According to HSE06 ΔSCF on r2SCAN+rVV10 geometries, a Si atom (in a molecule with no bond to the surface; bonded to 4 O) of intact adsorbed Si(OEt)4 on α-cristobalite SiO2(101) surface with 4.9 single silanol groups per nm² (surface coverage 0.61 nm⁻²) (remark: not checked against measurements) has a core-level Si 2p3/2 binding-energy shift (relative to Si bonded to 4 O in gaseous Si(OEt)4) of 0.88 eV.